Computed values

| Formula | Symmetry | System | Functional | Remark | Result |
|---|---|---|---|---|---|
| Nb4AlC3 | P63/mmc | Cd substituting for Nb (3-fold site), 4.17% Cd | HSE12s+SOC | - | density of states within about 0.4 eV of the Fermi energy 0.231 states/eV per atom |
| Rh1 Ru1 Ti1 Zn1 | F-43m | - | HSE06 | - | density of states within about 0.2 eV of the Fermi energy 0.492 states/eV per atom; average electron speed at the Fermi level 5.518 10⁵ m/s |
| Co3 Mo2 Pt4 | C2/m | - | PBEsol | - | average distance d_avg from Mo to the 12 nearest atoms 2.666 Å |
| O5 Ru2 | C2/m | V_Ru (q = 0) defect, 28 atoms per supercell | GAM | - | density of states within about 0.4 eV of the Fermi energy 0.571 states/eV per atom |
| ZrTiSe4 | P2/m | Ga substituting for Ti, 1 in 4 | rVV10 | - | density of states within about 0.4 eV of the Fermi energy 0.290 states/eV per atom |
| Cu2 La2 O5 | Pbam | Au_Cu defect, 1/8 substitution | r²SCAN | - | density of states within about 0.4 eV of the Fermi energy 0.233 states/eV per atom |
| Sr4Nb3SbO14 | Cm | - | SevenNet-l3i5 (machine-learned potential) | - | formation energy per atom -2.65 eV/atom |
| thortveitite-type Sc2Si2O7 | - | Re_Sc defect, 1/8 substitution | LDA | doubtful: it includes the strain energy of another functional's geometry | substitution energy 9.21 eV |
| B2 Hf1 | P-3m1 | Sn_Hf defect, 1/18 substitution | TM | doubtful: it includes the strain energy of another functional's geometry | substitution energy 6.79 eV |
| La1 Mg1 Sn1 | P31m | Sn_i (q = 0) defect, 27 atoms per supercell | r²SCAN | - | maximum change in position of a host atom 1.788 Å |
| La3 Sc1 Zn4 | P4/mmm | - | r²SCAN | - | density of states within about 0.4 eV of the Fermi energy 0.921 states/eV per atom |
| D019 MoCo3 | - | - | r²SCAN | - | density of states within about 0.4 eV of the Fermi energy 0.711 states/eV per atom; spin polarisation near the Fermi level 1.07 %; largest atomic spin magnetic moment 0.825 μB |
| B2 Mo1 Ni1 | P2_1/m | - | PBEsol | - | density of states within about 0.4 eV of the Fermi energy 0.306 states/eV per atom |
| KMnCl3 | I4/mcm | Br substituting for Cl (2-fold site), 1 in 24 | SevenNet-0 (machine-learned potential) | - | substitution energy 0.43 eV |
| Ge2 Ru2 Sm1 | I4/mmm | - | HSE06 | - | calculated E_gap 0.00 eV |
| Bi3 O5 | P-1 | Sn_Bi defect (site 1 of 4), 1/12 substitution | MS-PBEl | - | net μ_spin per cell 0.999 μB; largest atomic spin magnetic moment 0.181 μB |